Zn₃Ba–a-SiO₂ interface / r2SCAN with HSE06 band edges (remark: a learned potential made the glass; doubtful) / hole barrier: 6.21 eV
Bi₃Ti–a-HfO₂ interface / r2SCAN with HSE06 band edges (remark: a learned potential made the glass; doubtful) / hole barrier: 3.83 eV
HfPt–a-SiO₂ interface / r2SCAN with HSE06 band edges (remark: a learned potential made the glass; doubtful) / hole barrier: 5.23 eV
Ti₈C₅(011̄2) (R3̄m)/lead sulfide (100) (Fm3̄m) / r2SCAN+rVV10 with HSE06 band edges (remark: this method failed a lab check: a barrier's change between two metals on one substrate) / hole barrier: 0.859 eV
gallium nitride covered by a-Al₀.₇Ti₀.₃O₁.₆₅ / r2SCAN with hybrid band edges (remark: a learned potential made the glass) / hole barrier: 1.26 eV
Sb₃Ta–a-HfO₂ interface / r2SCAN with HSE06 band edges (remark: a learned potential made the glass; doubtful) / hole barrier: 3.32 eV
Ca₃Bi–a-HfO₂ interface / r2SCAN with HSE06 band edges (remark: a learned potential made the glass; doubtful) / hole barrier: 4.61 eV
PtTa–a-SiO₂ interface / r2SCAN with HSE06 band edges (remark: a learned potential made the glass; doubtful) / hole barrier: 4.94 eV
CaTa–a-Al₂O₃ interface / r2SCAN with HSE06 band edges (remark: a learned potential made the glass; doubtful) / hole barrier: 5.12 eV
zirconium carbide (100)/1L-PbI₂ / r2SCAN+rVV10 with HSE06 band edges (remark: this method failed a lab check: a barrier's change between two contacts, against spectra) / hole barrier: 2.92 eV
Ca₃Pt–a-Al₂O₃ interface / r2SCAN with HSE06 band edges (remark: a learned potential made the glass; doubtful) / hole barrier: 5.09 eV
rhenium–a-ZrO₂ interface / r2SCAN with HSE06 band edges (remark: a learned potential made the glass; doubtful) / hole barrier: 3.61 eV
HfLa–a-HfSiO₄ interface / r2SCAN with HSE06 band edges (remark: a learned potential made the glass; doubtful) / hole barrier: 5.07 eV
Rh₃Ta–a-Al₂O₃ interface / r2SCAN with HSE06 band edges (remark: a learned potential made the glass; doubtful) / hole barrier: 3.81 eV
Re on amorphous HfSiO4 / r2SCAN with HSE06 band edges (remark: a learned potential made the glass; doubtful) / hole barrier: 4.34 eV
TaSi–a-Al₂O₃ interface / r2SCAN with HSE06 band edges (remark: a learned potential made the glass; doubtful) / hole barrier: 4.28 eV